Computed values

When C2H6IBi (space group Pbca) is calculated with HSE06+D3, the crystal density is 3.862 g/cc, the average nearest-neighbor distance is 1.402 Å, the lattice constant a is 6.731 Å, the unit-cell parameter b is 10.62 Å, the lattice parameter c is 17.60 Å and the mean Bi-site bond distance (CN = 2) is 2.248 Å.
We ran r2SCAN on Al5 Cu1 Ir1 Ti1 (space group P3m1, #156) and found that its crystal density is 5.936 g/cc, its average nearest-neighbor distance is 2.532 Å, its lattice constant a is 4.199 Å, its lattice parameter c is 8.034 Å and its mean Ti-site bond distance (CN = 14) is 2.890 Å.
We ran r2SCAN on Al3 As2 Cu1 S2 (space group P-4m2, #115) and found that its crystal density is 3.627 g/cc, its average nearest-neighbor distance is 2.357 Å, its lattice constant a is 3.888 Å, its lattice parameter c is 10.86 Å and its mean S-site bond distance (CN = 4) is 2.320 Å.
We ran PBEsol on Ag3 Cr1 F7 (space group Cm, #8) and found that its crystal density is 5.632 g/cc, its average nearest-neighbor distance is 1.965 Å, its lattice constant a is 8.622 Å, its unit-cell parameter b is 6.998 Å, its lattice parameter c is 6.005 Å and its conventional unit cell angle β is 124.1 degrees.
We ran r2SCAN on Ta1 Zn2 (space group Fd-3m, #227) and found that its crystal density is 11.87 g/cc, its average nearest-neighbor distance is 2.632 Å, its lattice constant a is 7.039 Å and its mean Zn-site bond distance (CN = 6) is 2.489 Å.
We ran HSE06 on MgZnC (space group P42/mmc) and found that its crystal density is 4.575 g/cc and its average nearest-neighbor distance is 2.289 Å.
When Au3 Bi1 Se4 (space group C2/m, #12) is calculated with r2SCAN, the crystal density is 9.782 g/cc, the average nearest-neighbor distance is 2.621 Å, the lattice constant a is 10.80 Å, the unit-cell parameter b is 8.057 Å, the lattice parameter c is 4.356 Å and the conventional unit cell angle β is 91.69 degrees.
When Sb5 Sc1 Te9 (space group P3m1, #156) is calculated with r2SCAN+D3(BJ), the crystal density is 6.183 g/cc, the average nearest-neighbor distance is 2.994 Å, the lattice constant a is 4.254 Å, the lattice parameter c is 30.88 Å and the mean Sc-site bond distance (CN = 6) is 2.955 Å.
When Sn4Te3SeH4I4 (space group R3m) is calculated with r2SCAN+rVV10, the crystal density is 5.561 g/cc, the average nearest-neighbor distance is 2.491 Å, the lattice constant a is 7.691 Å, the lattice parameter c is 25.33 Å and the mean Sn-site bond distance (CN = 3) is 2.345 Å.
We ran r2SCAN on N2 Ru1 Ta1 Zr1 (space group R3m, #160) and found that its crystal density is 10.78 g/cc, its average nearest-neighbor distance is 2.139 Å, its lattice constant a is 3.125 Å, its lattice parameter c is 21.93 Å and its mean Ta-site bond distance (CN = 3) is 2.193 Å.
When V7 Zn1 (space group I4/mmm, #139) is calculated with r2SCAN, the crystal density is 6.570 g/cc, the average nearest-neighbor distance is 2.543 Å, the lattice constant a is 4.217 Å, the lattice parameter c is 11.99 Å and the mean Zn-site bond distance (CN = 8) is 2.622 Å.
We ran HSE06 on Al3 Ga3 N2 P4 (space group P3m1, #156) and found that its crystal density is 3.615 g/cc, its average nearest-neighbor distance is 2.152 Å, its lattice constant a is 3.609 Å, its lattice parameter c is 18.00 Å and its mean N-site bond distance (CN = 4) is 2.096 Å.
When Hg4Se3S (space group P-1) is calculated with r2SCAN+D3(BJ), the crystal density is 8.305 g/cc, the average nearest-neighbor distance is 2.457 Å, the lattice constant a is 7.892 Å, the unit-cell parameter b is 7.899 Å and the lattice parameter c is 8.624 Å.
When LiTmSe2 (space group R-3m) is calculated with PBEsol, the crystal density is 6.363 g/cc, the average nearest-neighbor distance is 2.785 Å, the lattice constant a is 3.997 Å, the lattice parameter c is 18.89 Å and the mean Li-site bond distance (CN = 6) is 2.777 Å.
When Al4 Cu1 Mn1 Se8 (space group R3m, #160) is calculated with r2SCAN, the crystal density is 4.843 g/cc, the average nearest-neighbor distance is 2.441 Å, the lattice constant a is 7.469 Å, the lattice parameter c is 18.27 Å and the first-shell ⟨d⟩ at the Al site is 2.540 Å.
When C3 Ga2 Nb5 (space group R-3m, #166) is calculated with PBEsol, the crystal density is 7.870 g/cc, the average nearest-neighbor distance is 2.300 Å, the lattice constant a is 3.105 Å, the lattice parameter c is 48.53 Å and the first-shell ⟨d⟩ at the Nb site is 2.185 Å.